First-principles data

The (001) face of ScSmS3 (space group Pnma, no. 62) was studied in r2SCAN, where its surface formation energy equals 0.84 J/m^2.
Al7Zn16Ag7Tl2Te32 (space group P-42m, no. 111) was studied in HSE06, where its total magnetic moment per atom equals 0.00 μB per atom.
Zr3K2N4Te (space group P4/nmm, no. 129) was studied in r2SCAN, where its total magnetic moment per atom equals 0.00 μB per atom.
Within RPBE, Ir2Si3Te3 (space group R-3, no. 148) (remark: −0.11 eV on another face) is found to have a RPBE adsorption energy of H of -0.46 eV.
Within r2SCAN, Sc3Se4 (space group Cmmm) is found to have a crystallographic density D_x of 4.70 g/cm^3, a decomposition energy (negative if stable) of -9 meV per atom, an E_coh of 5.13 eV/atom and an electronic density of states at the Fermi level N(E_F) of 0.29 per eV per atom.
Within r2SCAN, Nb4Ta18CsS4 (space group P4/mmm, no. 123) is found to have a crystallographic density D_x of 12.20 g/cm^3, a decomposition energy (negative if stable) of 9 meV per atom, an E_coh of 7.11 eV/atom and an electronic density of states at the Fermi level N(E_F) of 0.82 per eV per atom.
N incorporated on the O sublattice in wadsleyite (Mg2SiO4) was studied in r2SCAN, against HSE06's band edges, where its donor level below the CBM equals 5.28 eV, its acceptor level position above E_v equals 3.00 eV and its depth of the deepest nitrogen defect level equals 3.00 eV.
TlMgAs (space group P4/nmm, no. 129) was studied in r2SCAN, where its total magnetic moment per atom equals 0.00 μB per atom.
RuNaO3 (space group Pn-3, no. 201) was studied in r2SCAN, where its formation energy equals -1.36 eV/atom.
Within r2SCAN, TiCu24Al7 (space group Fm-3m) is found to have a total magnetic moment per atom of 0.00 μB per atom.
Within HSE06, as a correction to r2SCAN+rVV10, the (0001) surface of Bi2Ni(TeO6)(SeO4)2 (space group P-31c) is found to have an ionization potential from the HSE06 hybrid functional of 10.17 eV and a HSE06 electron affinity of the most stable surface of 8.46 eV.
Ba3O8 (space group Pmmm, no. 47) was studied in r2SCAN, where its area fraction of the dominant facet family in the Wulff shape equals 80 % and its elongation of the equilibrium crystal shape equals 1.01.
Al4ZnNb10 (space group I4/m, no. 87) was studied in r2SCAN, where its formation energy equals -0.16 eV/atom.
Within r2SCAN, low-temperature GaLiSi2O6 clinopyroxene is found to have a total magnetic moment per atom of 0.00 μB per atom.
Within r2SCAN, Ag4PbMg7Ga4Se16 (space group P-4) is found to have a crystallographic density D_x of 4.64 g/cm^3, a decomposition energy (negative if stable) of 35 meV per atom and an E_coh of 3.36 eV/atom.
SnCdAg2Po4 (space group I-42m, no. 121) was studied in r2SCAN+rVV10, where its crystallographic density D_x equals 7.31 g/cm^3, its decomposition energy (negative if stable) equals 78 meV per atom, its E_coh equals 2.65 eV/atom and its electronic density of states at the Fermi level N(E_F) equals 0.04 per eV per atom.
BiTlLi4O6 (space group C2, no. 5) was studied in G0W0 from r2SCAN (with r2SCAN's spin-orbit coupling added), where its theoretical minimum direct band gap (G0W0+SOC) equals 2.70 eV and its theoretical minimum direct gap minus fundamental gap from G0W0 with spin-orbit coupling equals 0.30 eV.
Tl2HgCdInTa3O14 (space group C2/c) was studied in r2SCAN+rVV10, where its atomic volume equals 12.9 Å^3/atom.
Within r2SCAN+D4, RhAg7C32N24 (space group P1, no. 1) is found to have an atomic volume of 15.2 Å^3/atom.
NbPaLu2O8 (space group I-4, no. 82) was studied in HSE06, where its theoretical smallest direct gap equals 5.22 eV, its crystallographic density D_x equals 8.95 g/cm^3 and its decomposition energy (negative if stable) equals 40 meV per atom.
BiAc2LaO4Te2 (space group Cm, no. 8) was studied in r2SCAN+rVV10, where its crystallographic density D_x equals 8.11 g/cm^3 and its E_coh equals 5.79 eV/atom.
The (100) face of Ti8N7 (space group Fm-3m, no. 225) was studied in r2SCAN, where its surface formation energy equals 1.58 J/m^2.
Within HSE06+D3, Ba2GaAs2F (space group Ibam) is found to have an atomic volume of 26.4 Å^3/atom.
Within HSE06, IrKO2 (space group P63/mmc, no. 194) is found to have a theoretical smallest direct gap of 3.66 eV and a theoretical E_g^SOC of 3.38 eV.